First-principles data

formula & system & functional & remark & result \\
\hline
Hf$_{0.5}$Zr$_{0.5}$O$_{2}$ (polar orthorhombic Pca2₁) doped with La on 6.25% of the cation sublattice and charge-balanced by vacancies on 1.56% of O sites & (001) film, -3% biaxial strain, Hf$_{15}$Zr$_{15}$La$_{2}$O$_{63}$ SQS cell, single domain, axis 1 = long axis, axis 3 ∥ P (fluorite reference) & DFT (r2SCAN) & not checked against measurements; functionals disagree widely & e33 piezoelectric coefficient -0.22 C/m² \\
polar Pca2₁ ZrO$_{2}$ with cation-site fractions of 3.12% Mg and 6.25% Nb & no applied stress, random alloy modelled by one Zr$_{29}$Nb$_{2}$MgO$_{64}$ SQS, single-domain, axis convention: 1 the longest axis, 3 parallel to P on the fluorite-referenced branch & hybrid DFT (HSE06) & not checked against measurements & e33 piezoelectric coefficient -1.51 C/m²; e31 piezoelectric coefficient -2.46 C/m²; e32 piezoelectric coefficient -1.94 C/m²; e15 piezoelectric coefficient -0.39 C/m²; e24 piezoelectric coefficient 0.68 C/m² \\
B-doped wurtzite AlN with B on 16.7% of cation sites & (0001)-oriented film at -2% biaxial strain, single Al$_{40}$B$_{8}$N$_{48}$ special quasirandom structure, monodomain & DFT (r2SCAN) & not checked against measurements; linear only in small strains; functionals disagree widely & e33 piezoelectric coefficient -0.60 C/m² \\
polar orthorhombic (Pca21) Hf0.5Zr0.5O2 with Ti on 6.25% of the cation sites & (111) film at -3% biaxial strain, one quasi-random Hf15Zr15Ti2O64 cell, single domain, axis 1 the long one and 3 along the polarization as counted from fluorite & DFT-PBEsol & not checked against measurements & e33 piezoelectric coefficient -2.23 C/m²; e31 piezoelectric coefficient -1.24 C/m²; e32 piezoelectric coefficient -1.97 C/m²; e15 piezoelectric coefficient -0.19 C/m²; e24 piezoelectric coefficient 0.88 C/m² \\